Q: What does LAK on r2SCAN geometries give for a Zn atom (bonded to 4 O; 3.48 Å from the defect) at an O vacancy with one H 2.8 Å away (charge -1; as H on metal; the missing O was bonded to 2 Ga and 1 Zn; the metals nearest to the vacant site are Ga at 1.5 Å, Zn at 1.9 Å, Ga at 2.1 Å, Zn at 3.3 Å and Ga at 3.4 Å) in a-GaZnO (Ga:Zn = 1:1) (remark: such values missed their lab check; a learned potential made the glass; metals trap two of the electrons)?
A: The ⁶⁷Zn NMR quadrupolar coupling parameter C_Q is 24.9 MHz.

Q: What does r²SCAN give for a Zn atom (bonded to 3 O; to 4 O without the defect; 1.90 Å from the defect) at an O vacancy (charge 0; the missing O was bonded to 4 Zn; nearest metals Zn at 1.5 Å, Zn at 1.8 Å, Zn at 1.9 Å, Zn at 2.5 Å and Zn at 3.3 Å) in a-GaZnO (Ga:Zn = 1:5) (remark: such values missed their lab check; a learned potential made the glass)?
A: The ⁶⁷Zn NMR quadrupolar coupling parameter C_Q is -13.7 MHz and the electric field gradient asymmetry parameter is 0.57.